Within r2SCAN with HSE06 band edges, Pt_Zr in HfZrO4 (HZO) in Cmmm, no. 65 is found to have a highest stable charge of 2 e and a lowest stable charge of -4 e. Cleavage along the (010) plane of ZrO2 (zirconium dioxide) in P21/c, no. 14 (baddeleyite structure, axes a < b < c, β = 99°, cut between atomic planes 0.08 Å apart, with O outermost on both sides) was studied in r2SCAN+rVV10 on r2SCAN geometries (remark: not checked against measurements; may depend on the slab's thickness; the slab may have begun to change phase, so it may depend on the thickness), where its relaxed work of separation (both faces together, in the 1×1 cell) equals 3.39 J/m². Within r2SCAN ΔSCF on r2SCAN+rVV10 geometries, a C atom (in a molecule with no bond to the surface; bonded to 3 H and O; one of 3 alike) of intact adsorbed B(OMe)3 on SiO2(101) (α-cristobalite, single SiOH: 4.9 nm⁻²) (coverage 0.61 per nm²) (remark: its lab check passed, but had no case like this) is found to have a core-level C 1s binding energy (from the vacuum level of the adsorbate-free surface, calibrated to one measured line) of 292.41 eV. the elementary step Cu(acac)2* → Cu(acac)* + acac* on Al-terminated θ-CuAl2(001) with 1.6 CH3CH(CH2)CH3 nm⁻² preadsorbed (1.83 nm² cell, acac: acetylacetonate) was studied in harmonic transition-state theory on RPBE//rev-vdW-DF2 (remark: the surface itself rearranges; a bond is so stretched that an adsorbate may be little more than its pieces; the layer rearranges into a lower form than its reference; an adsorbed state may be short-lived; it may split as it lands; counts from the reactant's rearranged layer; may be too fast, as any rise to the separated fragments isn't counted), where its log10 of the forward rate constant in s⁻¹ (200 °C) equals 12.0, its log10 of the forward rate constant in s⁻¹ (300 °C) equals 12.1 and its log10 of the forward rate constant in s⁻¹ (400 °C) equals 12.1. Within r2SCAN+rVV10, an isolated Pd adatom on fully H-terminated diamond(111), one H per top C atom is found to have a distance to the nearest H atom (at the easiest hop's saddle) of 1.93 Å, a height above the clean surface's outermost atom (at the easiest hop's saddle) of 1.45 Å, a Bader charge (at the easiest hop's saddle) of -0.05 e and a magnitude of its Hirshfeld spin moment (at the easiest hop's saddle) of 0.00 μB. Within ωB97M-V/SMD//B3LYP-D4 with 12 explicit outer waters plus a DLPNO-CCSD(T) correction found without them, the aqueous deprotonation step [Sb(HO2)(OH)5]⁻ → [Sb(O2)(OH)5]²⁻ + H⁺ (ligand, in any protonation state: peroxide) (remark: the same calculation in ωB97M-V/SMD missed its lab check; the method's mean absolute error on like measurements is 1.9 log units) is found to have a pKa at 25 °C of 14.2. An O atom (bonded to 2 Ga and 1 Zn at 1.81 to 1.95 Å) in non-crystalline Ga-Zn oxide of metal composition Ga:Zn = 5:1 (defect-free, quenched sample 7) was studied in HSE06 on r2SCAN geometries (remark: such values missed their lab check; a learned potential made the glass), where its quadrupole coupling C_Q of ¹⁷O equals 6.45 MHz. Within rev-vdW-DF2 + harmonic transition-state theory, B ingress at the Al-terminated (110) face of Al3Ti (1.4 B atoms/nm², from its most stable site up to 2.15 Å deep to that 2.15 to 5 Å deep) (remark: not checked against measurements) is found to have a log10 of the rate constant in s⁻¹ (200 °C) of -1.6, a log10 of the rate constant in s⁻¹ (300 °C) of 1.0 and a log10 of the rate constant in s⁻¹ (400 °C) of 2.8. The Si_Y–Zr_Y center in C-type yttria (charge +1, spin 1/2, on the Y site with 6 O at a mean 2.28 Å and the Y site with 6 O at a mean 2.28 Å, about C1 symmetry, nucleus: O with 1 Si at 1.66 Å, 2 Y at 2.49 to 2.66 Å and 1 Zr at 2.76 Å, 2.76 Å from the atom with the most spin) was studied in DD-PBE0 on HSE06 geometries (remark: this charge is never the stable one), where its isotropic ¹⁷O hyperfine coupling a equals -39.8 MHz, its axial ¹⁷O hyperfine coupling b (A∥ = a + 2b) equals -2.31 MHz, its quadrupole coupling eQVzz/h of ¹⁷O equals -4.11 MHz and its net spin on the atom (in its Voronoi cell) equals 0.060 electrons. Within DD-PBE0 on HSE06 geometries, Fe_B in zinc-blende boron nitride (charge 0, spin 5/2, about Td symmetry, nucleus: B with 4 N at 1.53 to 1.58 Å, 2.61 Å from the atom with the most spin, mean of 12 alike) is found to have an isotropic ¹¹B hyperfine coupling a of 1.69 MHz, an axial ¹¹B hyperfine coupling b (A∥ = a + 2b) of 1.28 MHz, a quadrupole coupling eQVzz/h of ¹¹B of 0.26 MHz and a net spin on the atom (in its Voronoi cell) of 0.013 electrons. The La_Zr–N_O center in zircon-type ZrSiO4 (charge 0, spin 1, about Cs symmetry, nucleus: Zr with 7 O at 2.05 to 2.30 Å and 1 N at 2.29 Å, 2.29 Å from the atom with the most spin) was studied in r2SCAN on HSE06 geometries (remark: the ground state is unsure; the isotropic part is numerically unsure by about 3 MHz; the isotropic part lacks core polarization; in a test radical the isotropic part was over 25% off the all-electron value), where its isotropic ⁹¹Zr hyperfine coupling a equals 10.3 MHz. F on C's site at the C core of the Frank partial of vacancy type in SiC in P63mc (4H polytype, Burgers vector 1/4[0001], line along ⟨11-20⟩, fault plane (0001), lowest core structure found, one defect per 12.3 Å of line) was studied in DFT (r2SCAN) (remark: this method missed its lab check in Si), where its binding energy to the dislocation (positive if they attract, charge +1) equals 4.24 eV and its binding energy to the dislocation (positive if they attract, charge 0) equals 5.42 eV. Within ωB97M-V/SMD//B3LYP-D4, the aqueous cleavage of the B-O bond of B(OH)2-OSi(OH)3 (a cluster model of borosilicate glass) by water (2 further explicit waters, in pure water, associative path) (remark: this method missed its lab check; the change with temperature is unreliable) is found to have a Gibbs energy barrier at 80 °C (largest rise from the reactants or any minimum reached first) of 83.3 kJ/mol, a log10 of the Eyring rate per bond in s⁻¹ (80 °C, in pure water) of 0.6, a Gibbs energy barrier at 160 °C (largest rise from the reactants or any minimum reached first) of 99.3 kJ/mol and a log10 of the Eyring rate per bond in s⁻¹ (160 °C, in pure water) of 1.0. An In atom (with a share of the trapped electrons; neighbours O at 2.10, 2.24 and 2.28 Å; nearest metal Ga at 2.63 Å; 2.55 Å from the defect) at interstitial H (charge -1; as a hydroxyl; nearest metals In at 2.6 Å, In at 2.6 Å, In at 2.6 Å, Ga at 2.8 Å and In at 2.9 Å) in non-crystalline In-Ga oxide of metal composition In:Ga = 2:1 was studied in LAK ΔSCF on r2SCAN geometries (remark: not checked against measurements; a learned potential made the glass; it may ionize in a larger cell; metals trap two of the electrons, and in HSE06 such forms are almost never as stable as charge +1; without the cell's charged background, about 0.2 eV higher per unit of positive charge), where its core-level In 3d binding-energy shift (relative to its element's mean in the defect-free film) equals -0.21 eV. Within binary-encounter-Bethe (BEB) theory on G0W0 levels//ωB97X-D3(BJ), gaseous ReBr4 (name: rhenium tetrabromide) (remark: not checked against measurements) is found to have a total electron-impact ionization cross section at 70 eV of 22.6 Å², a total electron-impact ionization cross section at 100 eV of 21.2 Å², a total electron-impact ionization cross section at 200 eV of 15.9 Å², a total electron-impact ionization cross section at 500 eV of 8.99 Å² and a total electron-impact ionization cross section at 1000 eV of 5.36 Å². An N atom (bonded to 4 Ga at 1.94 to 1.97 Å; 5.1 Å from the defect's centre; 1.0 Å into the Al0.25Ga0.75N from the interface at the Ga face (0001) of GaN) at an N vacancy (charge +1; 6.1 Å into the Al0.25Ga0.75N from the interface at the Ga face (0001) of GaN) in a stack of fully strained Al0.25Ga0.75N epilayer on GaN(0001) was studied in r2SCAN ΔSCF on HSE06 geometries (remark: atoms' shifts narrowly missed their lab check; one small model of the interface; the alloy is an ordered stand-in; includes this model's interface dipole), where its core-level N 1s binding-energy shift (relative to the mean line inside the GaN without the defect) equals 0.35 eV. Within HISS, a Ge dangling bond (backed by three Ge) with added H near the interface of GeO2 on Ge(001) (1.4 Å into the Ge from interface 2) (remark: one site in one model; a lower structure may be missing; not checked against measurements) is found to have a binding energy (positive if bound) relative to a free H atom (charge 0 before and after) of 2.95 eV, a binding energy (positive if bound) relative to a free H atom (Fermi level at the VBM of Ge) of 2.95 eV, a binding energy (positive if bound) relative to a free H atom (Fermi level at mid-gap of Ge) of 2.84 eV and a binding energy (positive if bound) relative to a free H atom (Fermi level at the CBM of Ge) of 2.38 eV. Within PBEsol ΔSCF on HSE06 geometries, an O atom (bonded to 1 H at 0.97 Å, 1 Zn at 2.04 Å and 2 In at 2.27 to 2.36 Å; bonded to the added H; 7.0 Å into the amorphous InGaZnO4 from the interface) at an O vacancy with added 2 H (charge +4; 6.3 Å into the amorphous InGaZnO4 from the interface) in a stack of a-Al2O3 on a-InGaZnO4 (remark: atoms' shifts narrowly missed their lab check; one small model of the interface; includes a wider rearrangement of the stack; an unsure alignment; the passivant doesn't stay bonded at the defect) is found to have a core-level O 1s binding-energy shift (relative to the same atom without the defect) of 1.91 eV, an initial-state part of the O 1s shift (relative to the same atom without the defect) of 1.29 eV and a final-state (screening) part of the O 1s shift (relative to the same atom without the defect) of 0.62 eV. Within hybrid DFT (HSE06), the Mg_Hf–Nb_Hf center in m-hafnia (charge 0, spin 1/2, about C1 symmetry, nucleus: O with 3 Hf at 2.03 to 2.16 Å, 2.88 Å from the atom with the most spin) (remark: this charge is never the stable one) is found to have an isotropic ¹⁷O hyperfine coupling a of -4.61 MHz, an axial ¹⁷O hyperfine coupling b (A∥ = a + 2b) of -4.98 MHz, a quadrupole coupling eQVzz/h of ¹⁷O of -0.96 MHz, a field-gradient asymmetry η of 0.61, a net spin on the atom (in its Voronoi cell) of 0.027 electrons and a net s spin on the atom (in its PAW sphere) of 0.001 electrons. Within DFT (r2SCAN), an O atom (bonded to 1 In, 1 Ga and 1 Zn; 3.45 Å from the defect) at interstitial H (charge -1; as a hydroxyl; nearest metals Ga at 2.6 Å, In at 2.7 Å, In at 2.8 Å, In at 3.0 Å and In at 3.4 Å) in amorphous In-Ga-Zn-O (In:Ga:Zn = 3:2:1) (remark: such values missed their lab check; a learned potential made the glass; it may ionize in a larger cell; metals trap two of the electrons, and in HSE06 such forms are almost never as stable as charge +1) is found to have a quadrupole coupling C_Q of ¹⁷O of -5.57 MHz and a field-gradient asymmetry η of 0.80. A Ga atom (bonded to 4 O at 1.82 to 1.86 Å) in amorphous In-Ga-Zn-O (In:Ga:Zn = 3:1:1) (defect-free, quenched sample 6) was studied in HSE06 on r2SCAN geometries (remark: such values missed their lab check; a learned potential made the glass), where its quadrupole coupling C_Q of ⁷¹Ga equals 19.1 MHz. The reaction H2O(g) → O(surface) + H2(g) on initially clean GaAs(110) after adsorption of 4.4 O atoms per nm² (1.35 nm² cell) was studied in rev-vdW-DF2//r2SCAN+rVV10 (remark: r2SCAN+rVV10 missed its lab check on metals; a rebuilt layer, which a real surface needn't reach), where its mean reaction energy (from zero up to this coverage) equals -0.08 eV. An In atom (bonded to 6 O; 3.64 Å from the defect) at an O vacancy with one H 3.4 Å away (charge -1; as H on metal; the missing O was bonded to 3 In and 1 Zn; the metals nearest to the vacant site are In at 1.7 Å, Zn at 2.0 Å, Zn at 2.2 Å, Zn at 2.7 Å and Zn at 3.0 Å) in non-crystalline In-Zn oxide of metal composition In:Zn = 1:3 was studied in DFT (r2SCAN) (remark: such values missed their lab check, which had only other elements; a learned potential made the glass; it may ionize in a larger cell; metals trap two of the electrons, and in HSE06 such forms are almost never as stable as charge +1), where its quadrupole coupling C_Q of ¹¹⁵In equals 306 MHz and its field-gradient asymmetry η equals 0.36. the gas-phase dissociative ionization e⁻ + Y(SMe)3 → Y(SMe)2 + SMe⁺ (rearranged) + 2 e⁻ was studied in r2SCAN-D4//ωB97X-D3(BJ) (remark: not checked against measurements), where its thermochemical threshold energy at 0 K equals 11.77 eV. the fourth transition state in the aqueous cleavage of the Si-N bond of Si(NH2)(OH)2-N(SiH3)2 (a cluster model of silicon nitride) by HF2⁻ with NH4⁺ (3 further explicit waters, etchant at 1 mol/L, its parts already together, associative path; at this point: Si-N breaks) was studied in B3LYP-D4/C-PCM, where its Si-N distance (bond to the leaving group) equals 2.420 Å and its magnitude of the imaginary frequency equals 99 cm-1. Mo_i in α-aluminum oxide (net spin 3 μB at charge +3 and 2 μB at charge +2) was studied in HISS (remark: the same atoms are lower as another defect), where its mass-weighted displacement ΔQ between the charge states (+3/+2) equals 1.56 amu^½ Å and its largest displacement of an atom between the charge states (+3/+2) equals 0.12 Å. Within r2SCAN+rVV10, the reaction Ti(CF3COO)4* + 4 H* (on O) → Ti vacancy holding 4 H + Ti(CF3COO)4(g) at a top Ti atom (originally bonded to 5 O) on anatase TiO2(101) without adsorbates (1.55 nm² cell) (remark: not checked against measurements; a state may be metastable; the last uptake includes an O atom's return to its site) is found to have a desorption energy of the etch product of 4.36 eV. Within rev-vdW-DF2, an ordered monolayer of the alkyne C20H38 (Si-H* + R-C≡CH → Si-CH=CHR*, R = octadecyl) on H-terminated Si(110) (one H per surface Si atom) (4.79 molecules per nm², 2 per cell) (remark: this kind of calculation missed its lab check) is found to have a monolayer thickness (from the uncoated surface's top atom to the molecules', not counting H) of 21.4 Å. HCHO(ad) → HCO(ad) + H(ad) on Cp/Mo(110) (Cp precoverage 2.3 × 10¹⁴ cm⁻²) (1.75 nm² cell) was studied in rev-vdW-DF2, where its C-H distance in the transition state (breaking bond) equals 1.63 Å, its magnitude of the transition state's imaginary frequency (rigid slab) equals 901 cm-1, its net Bader charge on the adsorbate in the transition state equals -1.20 e and its zero-point correction to the forward barrier equals -0.13 eV. Within RPBE, an O vacancy near the Al2O3/cation-terminated In0.5Ga0.5As(001) interface (1.0 Å into the amorphous Al2O3 from interface 1, the upper cation-terminated (001) face of In0.5Ga0.5As against Al2O3, total charge 0, reaction: the O vacancy + H2 → 2 H on its cations) (remark: one path at one site in one model; not checked against measurements) is found to have a forward barrier of 0.34 eV, a reverse barrier of 1.44 eV and a reaction energy (final less initial state) of -1.10 eV. Within ωB97M-V/SMD//B3LYP-D4, aqueous MoO2(OH)-NHMoO2OH (before any attack on the bond shown by the dash) is found to have a Mo-N Wiberg bond order (bond to the leaving group) of 0.83, an intrinsic atomic orbital charge on the central Mo of 1.90 e, an intrinsic atomic orbital charge on the leaving N of -0.98 e, a HOMO energy of -10.605 eV and a LUMO energy (may be a diffuse state) of -0.742 eV. Within harmonic transition-state theory on rev-vdW-DF2, the elementary step SiCl4(ads) → SiCl3(ads) + Cl(ads) on PF3-precovered (2.9 nm⁻²) δ-Ni2Si(100) with Ni termination, indexed in the b < a < c setting (1.05 nm² cell) (remark: this method missed its lab check on clean surfaces' barriers; the layer rearranges into a higher form than its reference, and a lower one may exist; any barrier to entering the layer is left out; the saddle is mainly another motion than the bond's breaking) is found to have a log10 of the reaction probability per collision from the gas (300 °C, if the layer doesn't block it) of -2.7.